First-principles data

Task: estimate the hybrid DFT (HSE06) result for the Pd-Sn compound Pd8Sn3 in #12 (uniaxial strain ∥ [100]: +4.5%, transverse dimensions constant).
Answer: strain energy 19.22 meV atom⁻¹ and uniaxial stress σ (positive in tension) 7.804 GPa

Q: What does GFN1-xTB (tight binding) give for indium(III) nitride in #136 ((001)-plane biaxial strain: -1%)?
A: The strain energy is 1.101 meV atom⁻¹ and the average in-plane normal stress (+ tensile, − compressive) is -0.994 GPa.

Task: estimate the MACE-MPA-0+D3(BJ) (machine-learned potential) result for the lanthanum yttrium scandium oxide La2YScO6 in #14 (+1.6% (001) biaxial strain, out-of-plane dimension fixed).
Answer: strain energy 8.099 meV atom⁻¹ and average in-plane normal stress (+ tensile, − compressive) 5.477 GPa

Task: estimate the MACE-MPA-0+D3(BJ) (machine-learned potential) result for C8H14O4 in #1 ((010)-plane biaxial strain: +1%) (remark: doubtful: it relaxed to a cell whose proportions differ from the given one's by over 8%).
Answer: strain energy 0.119 meV atom⁻¹ and average in-plane normal stress (+ tensile, − compressive) 0.210 GPa

Task: estimate the rev-vdW-DF2 result for Ga3AlTeSe3 in P3m1 (+1.5% biaxial strain in the (0001) plane).
Answer: strain energy 3.319 meV atom⁻¹ and average in-plane normal stress (+ tensile, − compressive) 1.370 GPa

Task: estimate the DFT (PBEsol) result for the hafnium vanadium molybdenum nitride HfVMo2N4 in #156 ((0001)-plane biaxial strain: +0.5%).
Answer: strain energy 0.906 meV atom⁻¹ and average in-plane normal stress (+ tensile, − compressive) 3.032 GPa

Q: What does DFT (PBEsol) give for hexagonal LiO in P63/mmc (-1.5% biaxial strain in the (10-10) plane)?
A: The strain energy is 2.596 meV atom⁻¹ and the average in-plane normal stress (+ tensile, − compressive) is -2.871 GPa.

Q: What does PET-OMAD-S (machine-learned potential) give for the Zr-Pd-Ga compound ZrPd6Ga in #38 ((001)-plane biaxial strain: +0.5%)?
A: The strain energy is 0.721 meV atom⁻¹ and the average in-plane normal stress (+ tensile, − compressive) is 1.521 GPa.

Q: What does DFT (PBEsol) give for the nickel platinum silicide NiPt3Si8 in #221 ((110)-plane biaxial strain: -1.2%) (remark: doubtful)?
A: The strain energy is 1.026 meV atom⁻¹.

Task: estimate the DFT-LDA result for wurtzite cadmium(II) oxide (+2% axial strain in the [11-20] direction).
Answer: strain energy 0.765 meV atom⁻¹ and uniaxial stress σ (positive in tension) 0.796 GPa

Task: estimate the DFT (PBEsol) result for ordered Sn0.5Si6.5Pb in #111 ((001)-plane biaxial strain: +2.4%).
Answer: strain energy 10.02 meV atom⁻¹ and average in-plane normal stress (+ tensile, − compressive) 2.854 GPa

Q: What does DFT (r2SCAN) give for ordered AlAs0.8Sb0.2 in #44 (+3.6% (001) biaxial strain, out-of-plane dimension fixed)?
A: The strain energy is 29.11 meV atom⁻¹ and the average in-plane normal stress (+ tensile, − compressive) is 4.996 GPa.

Q: What does PET-OMAD-S (machine-learned potential) give for CuSn2Te3 in Immm (+3.6% uniaxial strain along [100])?
A: The strain energy is 5.143 meV atom⁻¹ and the uniaxial stress σ (positive in tension) is 1.724 GPa.

Q: What does PET-OMAD-S (machine-learned potential) give for MgPt4Zn3 in I4/mmm (-1.2% biaxial strain in the (100) plane)?
A: The strain energy is 2.975 meV atom⁻¹ and the average in-plane normal stress (+ tensile, − compressive) is -2.871 GPa.

Q: What does PET-OMAD-S (machine-learned potential) give for GaB4AsSb4 in #8 ((001)-plane biaxial strain: -3.6%)?
A: The strain energy is 28.76 meV atom⁻¹ and the average in-plane normal stress (+ tensile, − compressive) is -7.138 GPa.

Q: What does MACE-MPA-0 (machine-learned potential) give for the calcium manganese phosphide CaMn2P2 in #139 ((001)-plane biaxial strain: +0.5%)?
A: The strain energy is 0.520 meV atom⁻¹ and the average in-plane normal stress (+ tensile, − compressive) is 1.109 GPa.